First-principles data

[LAK on r²SCAN geometries] amorphous In-Ga-O with In:Ga = 3:1, O atom (bonded to 4 In; 2.98 Å from the defect) at interstitial H (charge +1; as a hydroxyl; nearest metals Ga at 2.5 Å, In at 2.6 Å, In at 2.9 Å, In at 3.0 Å and In at 3.1 Å) (remark: such values missed their lab check; a learned potential made the glass): ¹⁷O NMR quadrupolar coupling parameter C_Q = -1.90 MHz
[DFT-r2SCAN] amorphous In-Ga-O with In:Ga = 2:1, O atom (bonded to 4 In; 3.51 Å from the defect) at an O vacancy (charge 0; the missing O was bonded to 2 In and 1 Ga; nearest metals In at 1.6 Å, Ga at 1.7 Å, In at 2.6 Å, In at 3.3 Å and In at 3.6 Å) (remark: such values missed their lab check; a learned potential made the glass): ¹⁷O NMR quadrupolar coupling parameter C_Q = -1.86 MHz, electric field gradient asymmetry parameter = 0.65
[r²SCAN with semicore states] amorphous In-Zn-O with In:Zn = 1:2, O atom (bonded to 1 In and 3 Zn at 1.90 to 2.20 Å), quenched, defect-free, sample ID 5 (remark: such values missed their lab check; a learned potential made the glass; the sign means little, as η is near 1): ¹⁷O NMR quadrupolar coupling parameter C_Q = 1.88 MHz
[HSE06 on r²SCAN geometries] amorphous oxide with a metal composition of In:Ga:Zn = 10:1:1, O atom (bonded to 3 In and 1 Zn; 2.74 Å from the defect) at an O vacancy holding two H (charge 0; as two H on metals; the missing O was bonded to 3 In and 1 Ga; nearest metals Ga at 1.8 Å, In at 2.3 Å, In at 2.4 Å, In at 2.5 Å and In at 3.6 Å) (remark: such values missed their lab check; a learned potential made the glass; includes a lasting rearrangement of the glass; the sign means little, as η is near 1): ¹⁷O NMR quadrupolar coupling parameter C_Q = 1.43 MHz